Computed values

At the r2SCAN+D4 level, Sr5AgO6 in C2/m shows a density of states within about 0.4 eV of the Fermi level of 0.349 states/eV per atom.
According to DFT-PBEsol, Y substituting for Pd (site 1 of 3) in PdSe in P42/m (1 in 16) has a density of states within about 0.4 eV of the Fermi level of 0.223 states/eV per atom.
At the hybrid DFT (HSE06) level, Re substituting for Ta in rock-salt TaC in Fm-3m (1 in 16) shows a density of states within about 0.4 eV of the Fermi level of 0.267 states/eV per atom.
According to DFT (r2SCAN), a Cd(Al) center in gamma-titanium aluminide in P4/mmm (1 out of 16) has a density of states within about 0.4 eV of the Fermi level of 0.836 states/eV per atom.